DFT results

| Crystal | Space group | System | Method | Result |
|---|---|---|---|---|
| La2CuN3 | Immm | +2.4% biaxial strain in the (100) plane | r2SCAN | longest distance from Cu to its first shell of neighbours 2.009 Å; strain normal to the (100) plane -1.893 % |
| SrCaPd2CuGe3 | P1, no. 1 | - | r2SCAN | longest distance from Cu to its first shell of neighbours 2.412 Å |
| Cu2As2O7 | C2/m | +0.8% uniaxial strain along [001] | r2SCAN | longest distance from Cu to its first shell of neighbours 1.981 Å; mean transverse strain -0.242 % |
| IrNi4CuAl4 | Cm, no. 8 | (100) in-plane biaxial strain of -1.5% | PBEsol | longest distance from Cu to its first shell of neighbours 2.659 Å; strain normal to the (100) plane 1.399 % |
| Ba2CuO3 | Immm, no. 71 | - | r2SCAN | longest distance from Cu to its first shell of neighbours 2.058 Å |
| Cu2TiSe2Te | Imm2, no. 44 | (001) in-plane biaxial strain of -1.5% | HSE06 | longest distance from Cu to its first shell of neighbours 2.645 Å; strain normal to the (001) plane 1.960 % |
| CuBi | Pmma, no. 51 | (001) in-plane biaxial strain of -1% | r²SCAN+D3(BJ) | longest distance from Cu to its first shell of neighbours 3.188 Å; strain normal to the (001) plane 0.741 % |
| ZrCuAl | Imma | - | r2SCAN | longest distance from Cu to its first shell of neighbours 2.574 Å |
| monoclinic Cu2SiS3 | - | (001) in-plane biaxial strain of +3% | HSE06 | longest distance from Cu to its first shell of neighbours 2.478 Å; strain normal to the (001) plane -1.621 % |
| Y3Cu4Ge4 | Immm, no. 71 | +1.5% [001] uniaxial strain | r2SCAN | longest distance from Cu to its first shell of neighbours 2.621 Å; mean transverse strain -0.284 % |